Relaxed structures from a DFT study of interstitial O near the interface of HfO2/SiO2 on Si(001)

They can include metastable forms and reference structures, such as a clean host or a free molecule. Learned potentials proposed many of the starting structures, and made any amorphous part.

A periodic cell (H4Hf33O131Si122), relaxed in r2SCAN:
290
Lattice="10.8885 0 0 0 10.8885 0 1.0762 -0.3654 37.9438" pbc="T T T"
O 2.862 2.727 0.132
O 8.322 8.108 0.185
Si 4.04 3.853 0.277
Si 9.466 9.264 0.251
Si 1.597 1.733 0.407
Si 2.005 7.039 0.362
Si 4.104 9.378 0.396
Si 7.202 6.969 0.483
Si 7.515 1.793 0.552
Si 9.186 3.573 0.588
Si 0.246 8.14 1.526
Si 2.829 0.044 1.592
Si 5.68 2.775 1.637
Si 8.488 0.015 1.698
Si 3.032 5.458 1.708
Si 5.634 8.192 1.727
Si 0.104 2.761 1.841
Si 8.31 5.378 1.778
Si 4.275 1.369 2.955
Si 9.788 6.786 2.977
Si 1.534 9.524 2.979
Si 7.037 9.568 3.028
Si 6.931 4.096 3.142
Si 1.565 4.152 3.056
Si 4.346 6.798 3.113
Si 9.787 1.288 3.178
Si 8.406 8.157 4.346
Si 5.631 0.019 4.364
Si 2.932 2.728 4.356
Si 8.352 2.697 4.423
Si 0.215 5.483 4.422
Si 2.914 8.182 4.368
Si 5.648 5.459 4.516
Si 0.26 10.827 4.474
Si 4.288 9.534 5.744
Si 1.611 1.362 5.768
Si 6.983 1.352 5.763
Si 4.254 4.07 5.782
Si 9.736 4.082 5.756
Si 1.57 6.837 5.763
Si 7.062 6.827 5.784
Si 9.737 9.486 5.774
Si 2.955 0.007 7.14
Si 8.363 -0.018 7.091
Si 0.217 2.716 7.111
Si 5.638 2.718 7.119
Si 8.395 5.439 7.143
Si 2.909 5.459 7.113
Si 0.206 8.148 7.144
Si 5.665 8.18 7.116
Si 9.719 1.344 8.45
Si 4.316 1.367 8.506
Si 1.563 4.101 8.473
Si 7.002 4.069 8.476
Si 4.296 6.795 8.466
Si 9.747 6.793 8.518
Si 1.572 9.517 8.477
Si 7.029 9.534 8.485
Si 11.06 -0.031 9.808
Si 8.351 2.687 9.824
Si 2.954 2.77 9.82
Si 5.644 5.429 9.836
Si 2.952 8.165 9.83
Si 5.694 0.011 9.851
Si 11.098 5.426 9.868
Si 8.369 8.162 9.857
Si 1.562 1.367 11.061
Si 9.687 4.054 11.175
Si 1.592 6.804 11.193
Si 6.987 6.795 11.194
Si 4.349 9.52 11.175
Si 9.71 9.524 11.241
Si 7.029 1.349 11.266
Si 4.317 4.09 11.256
Si 2.965 0.068 12.387
Si 11.068 2.641 12.432
Si 8.324 5.421 12.538
Si 11.117 8.158 12.547
Si 5.677 2.714 12.642
Si 2.965 5.499 12.591
Si 5.677 8.161 12.599
Si 8.338 -0.047 12.668
Si 1.538 4.028 13.716
Si 1.667 9.589 13.734
Si 4.282 1.295 13.914
Si 9.785 1.306 13.923
Si 9.73 6.774 13.858
Si 7.002 4.104 14.027
Si 4.258 6.901 14.028
Si 7 9.469 14.104
Si 2.637 2.5 15.069
Si 10.924 5.17 15.053
Si 0.564 0.168 15.159
Si 8.72 2.949 15.181
Si 3.294 8.759 15.194
Si 5.107 10.383 15.214
Si 5.842 5.759 15.318
Si 8.243 7.819 15.352
O 1.571 1.377 15.597
O 9.833 4.072 15.667
O 7.065 6.758 15.739
H 0.802 5.827 16.135
O 3.08 3.281 16.426
O 8.166 2.174 16.513
H 5.389 -0.081 16.616
O 11.228 10.241 16.568
O 5.101 5.447 16.741
O 2.524 8.64 16.667
O 8.997 8.091 16.788
Si 1.321 9.344 17.521
O 6.488 3.601 17.859
Si 7.845 2.732 17.999
Si 2.588 3.366 17.968
O 1.067 3.983 18.043
O 10.013 5.903 17.988
Si 5.309 4.671 18.139
Si 9.806 7.506 18.066
O 11.258 8.206 18.168
O 9.223 3.46 18.49
O 2.624 1.898 18.622
O 3.83 4.194 18.643
Si 10.501 4.483 18.634
O 2.007 10.23 18.688
O 7.386 1.547 18.976
O 5.934 5.579 19.328
O 8.916 7.859 19.413
Si 2.049 0.716 19.549
O 11.411 1.143 19.919
O 6.547 10.122 19.986
O 10.746 4.691 20.206
Si 7.446 0.577 20.251
O 9.033 0.218 20.405
Si 6.428 5.249 20.838
O 2.902 0.564 20.908
Si 9.24 8.234 20.942
Si 10.316 0.935 21.058
O 7.893 4.618 21.079
O 10.569 9.002 21.198
Hf 5.974 8.847 21.355
O 5.372 4.192 21.513
O 6.441 6.739 21.506
O 7.045 1.243 21.657
O 3.319 5.753 21.67
O 9.466 6.675 21.721
Hf 9.762 4.367 21.827
O 4.12 8.257 21.799
O 10.01 2.365 21.851
O 7.962 8.682 21.909
O 2.919 3.145 22.211
Si 3.954 4.374 22.239
O 1.556 7.617 22.156
O 10.842 0.186 22.399
Si 3.048 7.183 22.357
O 5.326 10.342 22.6
Hf 3.144 1.009 22.818
O 9.848 7.274 23.01
Hf 11.502 9.117 23.04
O 11.312 4.79 23.118
Hf 7.699 6.804 23.329
O 2.491 9.923 23.296
Hf 6.573 0.897 23.562
O 4.903 1.992 23.622
O 1.537 1.803 23.661
O 3.879 4.638 23.884
O 8.908 4.959 23.866
O 6.562 5.167 23.852
Hf 10.414 1.513 23.993
O 8.408 2.067 23.982
O 3.398 7.249 24.029
O 5.922 7.723 23.96
Hf 4.406 9.242 24.147
Hf 1.863 3.826 24.157
O 11.5 7.86 24.742
Hf 10.463 6.054 24.772
O 10.584 10.602 24.787
O 6.226 10.199 24.898
O 3.703 0.337 25.033
Hf 7.53 3.682 25.003
Hf 5.09 6.008 24.983
O 8.586 7.51 24.984
O 11.011 3.085 25.258
O 1.422 5.486 25.437
O 6.613 1.72 25.557
Hf 4.569 2.247 25.732
O 2.721 2.991 25.876
O 5.614 4.051 25.884
Hf 2.178 7.335 26.031
O 3.731 8.787 26.047
O 6.634 6.336 26.411
O 3.78 6.035 26.505
O 8.583 9.81 26.629
O 9.81 6.02 26.65
Hf 6.794 -0.206 26.777
Hf 10.518 10.423 26.82
O 1.456 0.79 26.862
O 8.008 3.802 26.901
Hf 8.256 7.639 26.914
O 1.297 9.14 26.91
Hf 3.018 10.493 26.914
O 9.929 1.471 27.049
Hf 0.935 2.726 27.156
O 4.707 0.89 27.338
O 6.442 8.861 27.587
Hf 6.511 4.94 27.908
O 1.951 6.907 28.075
O 9.985 7.97 28.074
O 7.263 1.166 28.202
O 10.399 3.924 28.215
O 2.251 3.793 28.306
Hf 8.877 2.52 28.384
O 4.913 3.668 28.412
Hf 3.384 5.477 28.482
O 8.032 6.169 28.598
Hf 9.975 5.867 28.765
O 5.212 6.398 28.888
O 2.804 9.736 28.876
O 10.635 10.35 28.905
Hf 0.855 8.528 29
Hf 5.601 1.893 29.22
O 0.919 1.886 29.358
O 7.295 3.483 29.415
Hf 5.724 8.35 29.412
O 5.407 10.53 29.701
O 3.717 1.536 29.888
O 11.101 6.942 30.131
Hf 2.347 2.992 30.202
O 9.276 1.898 30.277
O 2.897 5.119 30.372
O 7.359 8.225 30.359
Hf 3.596 10.401 30.543
Hf 10.899 0.513 30.598
O 9.539 4.677 30.752
O 4.387 8.505 30.916
O 0.944 9.379 30.904
O 5.845 2.522 31.244
Hf 7.929 3.262 31.4
O 1.947 0.878 31.614
O 1.053 3.705 31.667
Si 7.706 8.421 31.927
Si 10.575 4.519 31.972
O 3.5 3.399 32.072
O 7.067 4.944 32.075
Hf 11.164 7.881 32.142
O 9.17 7.862 32.178
O 9.879 0.108 32.286
O 2.392 7.228 32.267
O 7.459 9.968 32.302
Si 4.826 2.616 32.517
Hf 2.513 5.201 32.458
O 7.803 1.722 32.63
O 11.23 5.83 32.638
O 3.2 9.856 32.727
O 6.502 7.606 32.754
Si 8.401 0.26 32.92
O 4.254 1.133 32.888
O 4.719 5.964 32.944
Si 2.739 0.494 33.008
Hf 4.045 7.972 32.976
O 9.753 3.604 33.072
Si 6.369 5.955 33.089
O 5.435 3.33 33.852
O 11.186 8.729 33.934
O 1.908 0.799 34.321
O 2.432 5.203 34.419
O 8.246 0.072 34.542
O 7.172 5.847 34.505
Si 9.97 3.449 34.732
O 3.401 7.623 34.83
O 11.497 2.901 35.075
O 9.244 7.474 35.238
O 8.777 2.516 35.259
O 3.477 2.553 35.331
O 9.622 4.922 35.286
Si 1.944 1.975 35.446
Si 5.104 2.808 35.377
Si 2.427 6.453 35.442
Si 10.743 8.141 35.36
O 6.186 1.577 35.523
Si 8.47 6.069 35.47
Si 7.799 1.247 35.556
O 11.807 6.979 35.728
O 5.434 3.814 36.619
O 10.799 9.225 36.6
O 1.853 1.278 36.907
O 2.852 5.878 36.904
O 7.846 6.001 36.969
O 8.147 0.778 37.053
H 5.83 9.581 37.128
H 10.751 3.634 37.206
O 4.1 7.874 37.868

A periodic cell (H4Hf33O131Si122), relaxed in r2SCAN:
290
Lattice="10.8885 0 0 0 10.8885 0 1.0762 -0.3654 37.9438" pbc="T T T"
O 2.86 2.727 0.135
O 8.322 8.111 0.19
Si 4.039 3.852 0.277
Si 9.466 9.266 0.253
Si 1.596 1.732 0.405
Si 2.007 7.043 0.362
Si 4.109 9.382 0.404
Si 7.204 6.969 0.484
Si 7.516 1.794 0.553
Si 9.187 3.574 0.591
Si 0.246 8.142 1.529
Si 2.829 0.046 1.597
Si 5.68 2.774 1.639
Si 8.487 0.016 1.702
Si 3.032 5.458 1.709
Si 5.636 8.191 1.732
Si 0.105 2.759 1.843
Si 8.311 5.379 1.782
Si 4.276 1.369 2.96
Si 9.789 6.786 2.982
Si 1.535 9.523 2.985
Si 7.039 9.567 3.035
Si 6.932 4.096 3.145
Si 1.566 4.151 3.059
Si 4.346 6.797 3.116
Si 9.788 1.288 3.182
Si 5.631 0.018 4.371
Si 2.933 2.727 4.362
Si 8.352 2.697 4.428
Si 0.216 5.481 4.428
Si 2.915 8.181 4.374
Si 8.408 8.156 4.355
Si 5.648 5.457 4.521
Si 0.26 10.827 4.48
Si 1.611 1.36 5.776
Si 6.983 1.353 5.769
Si 4.255 4.068 5.788
Si 9.736 4.081 5.764
Si 1.57 6.835 5.77
Si 7.062 6.825 5.792
Si 4.288 9.532 5.752
Si 9.739 9.486 5.783
Si 8.363 -0.017 7.1
Si 0.216 2.714 7.119
Si 5.639 2.717 7.128
Si 2.91 5.456 7.119
Si 5.664 8.177 7.125
Si 2.954 0.004 7.15
Si 8.394 5.437 7.153
Si 0.207 8.146 7.154
Si 9.72 1.344 8.462
Si 4.318 1.365 8.514
Si 1.562 4.1 8.481
Si 7.002 4.067 8.491
Si 4.295 6.79 8.475
Si 9.745 6.794 8.529
Si 1.573 9.513 8.492
Si 7.03 9.533 8.493
Si 11.055 -0.038 9.82
Si 8.353 2.687 9.841
Si 2.954 2.768 9.827
Si 2.953 8.155 9.844
Si 5.695 0.007 9.86
Si 5.645 5.43 9.851
Si 11.098 5.426 9.877
Si 8.368 8.164 9.87
Si 1.562 1.361 11.064
Si 9.685 4.064 11.189
Si 1.586 6.8 11.212
Si 6.984 6.803 11.212
Si 4.358 9.508 11.184
Si 7.035 1.336 11.278
Si 4.314 4.089 11.264
Si 9.707 9.519 11.264
Si 2.959 0.045 12.381
Si 11.068 2.639 12.43
Si 5.679 2.707 12.638
Si 8.328 5.441 12.559
Si 2.963 5.496 12.606
Si 5.685 8.168 12.634
Si 11.111 8.152 12.575
Si 8.333 -0.059 12.701
Si 1.539 4.012 13.724
Si 1.665 9.585 13.753
Si 4.291 1.262 13.887
Si 9.794 1.309 13.926
Si 9.724 6.788 13.915
Si 6.998 4.107 14.015
Si 4.247 6.91 14.045
Si 7.015 9.456 14.172
Si 2.656 2.458 15.033
Si 10.924 5.158 15.057
Si 0.559 0.162 15.176
Si 8.71 2.95 15.165
Si 3.276 8.762 15.236
Si 5.099 10.38 15.24
Si 5.836 5.753 15.306
Si 8.256 7.804 15.479
O 1.585 1.36 15.614
O 9.825 4.067 15.697
O 7.063 6.731 15.76
H 0.795 5.827 16.136
O 3.191 3.234 16.36
O 8.108 2.149 16.463
H 5.358 -0.042 16.633
O 11.188 10.222 16.575
O 5.084 5.43 16.717
O 2.494 8.655 16.708
O 8.928 8.006 16.973
Si 1.271 9.34 17.558
O 1.079 3.891 17.825
Si 2.633 3.323 17.875
O 6.47 3.583 17.859
Si 7.806 2.681 17.96
Si 5.296 4.668 18.117
O 10.039 5.84 18.051
Si 9.799 7.447 18.24
O 11.233 8.192 18.227
O 9.222 3.378 18.412
Si 10.521 4.349 18.435
O 2.68 1.867 18.542
O 3.806 4.199 18.605
O 1.914 10.252 18.729
O 7.376 1.507 18.949
O 5.92 5.593 19.288
Si 2.047 0.769 19.534
O 8.998 7.737 19.65
O 11.451 1.341 19.891
O 6.665 10.102 19.993
O 10.947 4.286 20.066
Si 7.514 0.588 20.263
O 9.119 0.357 20.429
O 10.957 5.682 20.566
Si 6.424 5.245 20.795
O 2.92 0.609 20.878
O 7.903 4.639 21.004
Si 10.382 1.124 21.066
Si 9.196 8.054 21.241
Hf 5.992 8.847 21.333
O 5.335 4.213 21.46
O 6.405 6.718 21.5
O 10.38 9.017 21.549
O 7.052 1.258 21.648
O 3.276 5.797 21.675
Hf 9.79 4.618 21.812
O 10.042 2.498 21.926
O 4.141 8.274 21.897
O 7.857 8.653 22.064
O 2.894 3.179 22.162
Si 3.924 4.407 22.202
O 9.316 6.692 22.177
O 1.547 7.74 22.168
O 11.03 0.338 22.332
Si 3.009 7.221 22.381
O 5.369 10.334 22.585
Hf 3.159 1.08 22.788
Hf 0.683 9.285 23.12
O 11.319 4.855 23.192
O 2.57 10.005 23.296
Hf 7.575 6.702 23.361
Hf 6.58 0.889 23.547
O 4.911 2.004 23.602
O 1.603 1.865 23.73
O 6.484 5.062 23.833
Hf 10.435 1.605 23.946
O 3.857 4.641 23.86
O 8.879 4.897 23.923
O 8.403 2.014 24.012
O 5.868 7.668 24.043
O 3.34 7.246 24.058
Hf 4.423 9.243 24.134
Hf 1.867 3.869 24.197
O 10.632 -0.233 24.727
O 11.456 7.871 24.664
Hf 10.428 6.075 24.75
O 8.719 7.492 24.823
O 6.223 10.184 24.894
Hf 7.515 3.646 25.007
Hf 5.04 5.968 24.997
O 3.721 0.372 25.064
O 11.009 3.108 25.272
O 1.378 5.521 25.496
O 6.587 1.707 25.56
Hf 4.552 2.236 25.736
O 2.727 3.046 25.918
O 5.596 4.051 25.93
Hf 2.153 7.357 26.014
O 3.716 8.81 26.039
O 6.691 6.314 26.337
O 3.759 6.058 26.515
O 8.607 9.802 26.536
O 9.784 6.023 26.622
Hf 6.822 -0.212 26.76
Hf 8.292 7.621 26.811
Hf 10.526 10.463 26.778
O 1.458 0.811 26.852
O 7.999 3.791 26.904
O 1.276 9.154 26.873
Hf 3.021 10.509 26.913
O 9.925 1.489 27.041
Hf 0.936 2.748 27.166
O 4.696 0.914 27.36
O 6.493 8.85 27.566
Hf 6.504 4.941 27.891
O 9.966 7.965 28.042
O 1.95 6.944 28.079
O 7.266 1.159 28.199
O 10.386 3.942 28.214
O 2.234 3.826 28.329
Hf 8.872 2.526 28.38
O 4.902 3.686 28.445
Hf 3.372 5.506 28.497
O 8.016 6.194 28.56
Hf 9.949 5.88 28.763
O 5.22 6.413 28.853
O 2.768 9.753 28.872
O 10.618 10.364 28.869
Hf 0.828 8.542 28.98
Hf 5.595 1.904 29.207
O 0.923 1.895 29.351
O 7.292 3.496 29.406
Hf 5.758 8.354 29.393
O 5.406 10.511 29.67
O 3.724 1.534 29.899
O 11.072 6.959 30.121
Hf 2.354 2.997 30.204
O 9.274 1.908 30.275
O 2.911 5.138 30.387
O 7.373 8.222 30.371
Hf 3.602 10.39 30.526
Hf 10.894 0.516 30.581
O 9.529 4.691 30.749
O 4.397 8.495 30.894
O 0.912 9.387 30.887
O 5.845 2.525 31.241
Hf 7.922 3.267 31.395
O 1.939 0.881 31.606
O 1.05 3.715 31.654
Si 7.704 8.425 31.939
Si 10.571 4.527 31.964
O 3.496 3.401 32.076
O 7.065 4.949 32.076
Hf 11.158 7.89 32.137
O 9.165 7.865 32.202
O 9.875 0.113 32.273
O 2.387 7.235 32.261
O 7.454 9.974 32.307
Si 4.824 2.617 32.514
Hf 2.508 5.207 32.459
O 7.803 1.729 32.63
O 11.228 5.837 32.63
O 3.2 9.857 32.703
O 6.496 7.611 32.76
Si 8.402 0.266 32.916
O 4.252 1.134 32.884
O 4.717 5.965 32.945
Si 2.736 0.495 32.993
Hf 4.048 7.974 32.959
O 9.756 3.61 33.067
Si 6.367 5.958 33.092
O 5.435 3.329 33.849
O 11.189 8.736 33.932
O 1.913 0.794 34.314
O 2.432 5.211 34.421
O 8.258 0.079 34.54
O 7.177 5.851 34.506
Si 9.975 3.452 34.727
O 3.408 7.631 34.819
O 11.5 2.898 35.071
O 9.249 7.477 35.242
O 3.479 2.549 35.331
O 8.781 2.523 35.258
O 9.63 4.926 35.284
Si 1.947 1.97 35.44
Si 5.107 2.806 35.374
Si 2.435 6.464 35.438
Si 10.747 8.148 35.359
O 6.192 1.578 35.52
Si 8.476 6.071 35.469
Si 7.806 1.252 35.553
O 11.816 6.991 35.731
O 5.435 3.811 36.619
O 10.799 9.23 36.603
O 1.855 1.276 36.904
O 2.861 5.888 36.901
O 7.853 6 36.969
O 8.153 0.782 37.051
H 5.836 9.588 37.138
H 10.754 3.634 37.209
O 4.104 7.88 37.874

A periodic cell (H4Hf33O131Si122), relaxed in r2SCAN:
290
Lattice="10.8885 0 0 0 10.8885 0 1.0762 -0.3654 37.9438" pbc="T T T"
O 2.854 2.751 0.133
O 8.317 8.133 0.179
Si 9.466 9.283 0.241
Si 4.039 3.87 0.271
Si 1.597 1.749 0.41
Si 2.01 7.062 0.365
Si 4.104 9.404 0.393
Si 7.206 6.985 0.478
Si 7.52 1.812 0.551
Si 9.189 3.597 0.583
Si 0.246 8.166 1.523
Si 2.834 0.069 1.596
Si 5.682 2.799 1.632
Si 8.495 0.038 1.697
Si 3.04 5.482 1.707
Si 5.637 8.216 1.718
Si 0.106 2.788 1.838
Si 8.317 5.403 1.778
Si 4.276 1.4 2.956
Si 9.788 6.817 2.978
Si 1.532 9.553 2.978
Si 7.037 9.596 3.022
Si 6.931 4.126 3.138
Si 1.565 4.183 3.053
Si 4.348 6.83 3.11
Si 9.788 1.319 3.177
Si 8.406 8.192 4.346
Si 5.633 0.052 4.362
Si 8.351 2.731 4.421
Si 2.932 2.763 4.355
Si 0.218 5.517 4.421
Si 2.915 8.215 4.365
Si 0.262 -0.026 4.473
Si 5.651 5.493 4.513
Si 4.285 9.572 5.741
Si 1.609 1.401 5.768
Si 6.98 1.391 5.761
Si 4.252 4.111 5.779
Si 9.734 4.121 5.754
Si 1.568 6.876 5.762
Si 7.06 6.866 5.783
Si 9.734 9.527 5.772
Si 2.953 0.049 7.139
Si 8.362 0.028 7.09
Si 0.214 2.759 7.109
Si 5.636 2.761 7.117
Si 2.91 5.503 7.112
Si 8.394 5.481 7.142
Si 0.205 8.192 7.142
Si 5.662 8.221 7.114
Si 4.311 1.414 8.504
Si 9.714 1.395 8.453
Si 1.559 4.149 8.469
Si 6.996 4.117 8.476
Si 4.291 6.843 8.469
Si 9.743 6.842 8.516
Si 1.566 9.565 8.478
Si 7.024 9.582 8.48
Si 11.054 0.02 9.81
Si 5.692 0.062 9.846
Si 8.345 2.742 9.829
Si 2.949 2.82 9.816
Si 5.642 5.48 9.839
Si 2.947 8.217 9.833
Si 11.096 5.478 9.864
Si 8.365 8.215 9.854
Si 1.554 1.425 11.06
Si 9.68 4.12 11.174
Si 1.582 6.858 11.195
Si 6.982 6.855 11.194
Si 4.346 9.578 11.174
Si 9.699 9.579 11.243
Si 7.02 1.401 11.266
Si 4.309 4.141 11.253
Si 2.964 0.132 12.383
Si 11.056 2.703 12.427
Si 8.328 5.498 12.543
Si 11.105 8.216 12.548
Si 5.668 2.768 12.64
Si 2.958 5.552 12.588
Si 5.672 8.221 12.601
Si 8.324 0.008 12.673
Si 1.521 4.091 13.712
Si 1.659 9.653 13.718
Si 4.269 1.359 13.924
Si 9.77 1.375 13.918
Si 9.72 6.857 13.888
Si 6.999 4.169 14.006
Si 4.25 6.958 14.022
Si 6.984 9.53 14.119
Si 0.55 0.232 15.136
Si 2.616 2.567 15.069
Si 10.914 5.238 15.058
Si 8.704 3.022 15.176
Si 3.267 8.806 15.186
Si 5.081 10.437 15.223
Si 5.844 5.816 15.299
Si 8.229 7.899 15.399
O 1.559 1.434 15.598
O 9.818 4.142 15.663
O 7.059 6.815 15.748
H 0.786 5.884 16.151
O 3.037 3.37 16.419
O 8.125 2.262 16.503
O 11.194 10.289 16.532
H 5.362 -0.032 16.627
O 2.465 8.654 16.642
O 5.105 5.469 16.711
O 8.931 8.189 16.861
Si 1.29 9.41 17.494
O 6.427 3.605 17.923
Si 7.832 2.803 18.001
Si 2.548 3.469 17.96
O 1.032 4.092 18.042
O 9.979 6.035 18.046
Si 5.281 4.727 18.128
Si 9.756 7.635 18.148
O 11.211 8.337 18.223
O 9.191 3.582 18.447
O 2.606 2.005 18.618
O 3.786 4.306 18.631
Si 10.467 4.591 18.638
O 2.031 10.32 18.605
O 7.492 1.589 18.984
O 5.915 5.665 19.293
Si 2.04 0.786 19.497
O 8.899 8.014 19.513
O 11.385 1.18 19.838
O 6.519 10.195 19.904
Si 7.477 0.596 20.237
O 10.699 4.751 20.214
O 9.053 0.175 20.442
O 2.902 0.572 20.843
Si 6.386 5.26 20.796
Si 10.337 0.973 21.026
O 7.799 4.538 21.041
Si 9.052 8.309 21.092
Hf 5.906 8.918 21.257
O 5.269 4.245 21.428
O 6.433 6.75 21.502
O 7.046 1.235 21.646
O 10.369 8.944 21.579
O 3.169 5.737 21.7
O 9.972 2.375 21.813
Hf 9.693 4.419 21.817
O 9.008 6.755 21.857
O 4.162 8.201 21.903
O 7.767 8.852 21.97
O 1.596 7.781 22.122
O 2.908 3.089 22.162
Si 3.874 4.364 22.198
O 11.016 0.265 22.321
O 10.3 6.396 22.43
Si 3.01 7.181 22.392
O 5.273 10.355 22.57
Hf 3.212 0.998 22.747
Hf 0.689 9.228 23.139
O 11.233 4.396 23.236
O 2.579 9.958 23.321
Hf 7.478 6.65 23.391
Hf 6.599 0.845 23.546
O 4.926 1.953 23.633
O 1.654 1.729 23.743
O 6.421 5.002 23.818
Hf 10.473 1.571 23.922
O 3.835 4.581 23.858
O 8.795 4.889 23.914
O 8.425 2.011 23.996
O 3.333 7.192 24.06
O 5.842 7.604 24.102
Hf 1.906 3.728 24.241
Hf 4.418 9.203 24.168
Hf 10.454 5.981 24.646
O 8.738 7.465 24.729
O 11.48 7.819 24.676
O 10.632 10.64 24.74
O 6.272 10.118 24.849
Hf 7.499 3.608 25.012
Hf 5 5.891 25.015
O 3.784 0.264 25.108
O 11.054 2.945 25.355
O 1.394 5.448 25.395
O 6.619 1.638 25.562
Hf 4.575 2.146 25.763
O 5.588 3.981 25.939
O 2.755 2.937 25.971
Hf 2.135 7.281 26.022
O 3.714 8.712 26.054
O 6.716 6.234 26.302
O 3.734 5.969 26.532
O 9.781 5.977 26.542
O 8.624 9.724 26.517
Hf 8.331 7.543 26.743
Hf 6.853 10.617 26.744
Hf 10.542 10.384 26.786
O 1.485 0.707 26.891
O 8.001 3.727 26.905
O 1.296 9.077 26.893
Hf 3.048 10.418 26.945
O 9.943 1.39 27.121
Hf 0.957 2.637 27.227
O 4.723 0.84 27.388
O 6.484 8.807 27.552
Hf 6.517 4.886 27.896
O 9.993 7.901 27.998
O 1.914 6.835 28.079
O 7.277 1.094 28.201
O 10.396 3.886 28.204
Hf 8.876 2.474 28.391
O 2.245 3.76 28.363
O 4.914 3.631 28.457
Hf 3.383 5.434 28.521
O 8.044 6.136 28.528
Hf 9.976 5.831 28.721
O 5.235 6.363 28.843
O 2.799 9.656 28.892
O 10.628 10.282 28.888
Hf 0.84 8.478 28.99
Hf 5.608 1.837 29.219
O 0.938 1.827 29.374
O 7.295 3.443 29.413
Hf 5.774 8.309 29.387
O 5.424 10.461 29.701
O 3.733 1.471 29.91
O 11.054 6.911 30.12
Hf 2.367 2.934 30.236
O 9.283 1.853 30.282
O 2.928 5.083 30.412
O 7.388 8.175 30.369
Hf 3.616 10.329 30.546
Hf 10.897 0.449 30.595
O 9.538 4.638 30.737
O 4.417 8.435 30.899
O 0.933 9.331 30.899
O 5.849 2.479 31.249
Hf 7.931 3.222 31.401
O 1.948 0.83 31.622
O 1.054 3.665 31.667
Si 7.71 8.377 31.94
Si 10.573 4.482 31.957
O 3.497 3.346 32.1
O 7.072 4.904 32.078
Hf 11.162 7.839 32.143
O 9.17 7.817 32.211
O 9.877 0.059 32.285
O 2.395 7.183 32.267
O 7.458 9.923 32.317
Si 4.835 2.569 32.526
Hf 2.51 5.158 32.48
O 7.807 1.68 32.631
O 11.233 5.789 32.629
O 3.216 9.809 32.711
O 6.498 7.562 32.756
Si 8.403 0.219 32.927
O 4.267 1.084 32.899
Si 2.75 0.446 33.008
O 4.724 5.913 32.96
Hf 4.061 7.921 32.961
O 9.75 3.574 33.062
Si 6.374 5.91 33.097
O 5.449 3.292 33.852
O 11.199 8.704 33.926
O 1.928 0.753 34.328
O 2.428 5.184 34.441
O 7.187 5.814 34.508
O 8.25 0.047 34.552
Si 9.975 3.423 34.722
O 3.414 7.603 34.821
O 11.501 2.865 35.058
O 9.258 7.454 35.237
O 3.483 2.528 35.327
O 8.779 2.498 35.252
O 9.637 4.899 35.278
Si 1.951 1.945 35.44
Si 5.11 2.785 35.379
Si 2.437 6.446 35.449
Si 10.752 8.132 35.358
O 6.191 1.556 35.537
Si 8.486 6.047 35.468
Si 7.804 1.228 35.559
O 11.819 6.978 35.742
O 5.437 3.808 36.608
O 10.801 9.23 36.587
O 1.855 1.271 36.911
O 2.867 5.886 36.915
O 7.866 5.992 36.969
O 8.16 0.775 37.059
H 5.825 9.61 37.123
H 10.757 3.654 37.2
O 4.096 7.903 37.865
